Within LAK on r2SCAN geometries, silicon-doped c-BN (F-43m) (Si on 6.25% of B sites, 5.3×10²¹ Si atoms per cm³) (non-SOC calculation, ordered array of neutral impurities, host at its undoped r2SCAN lattice constants) (remark: the same calculation in HSE06 missed its lab check) is found to have an electron Drude effective mass of 0.467 m_0 and a bare plasma frequency ωp of 3.96 eV.